Q: What does optB86b-vdW on r2SCAN geometries give for vacancy-mediated rhodium diffusion in titanium diboride (TiB2) in P6/mmm (substitutional on the Ti site, paired with V_Ti) (remark: not checked against measurements; activation energies built on it missed their lab check)?
A: The activation energy for migration within the (001) plane is 5.40 eV, the upper bound on the barrier to 3D long-range migration, E_m is 8.77 eV and the energy of the highest solute–vacancy exchange transition state above the lowest-energy solute–vacancy pair is 3.75 eV.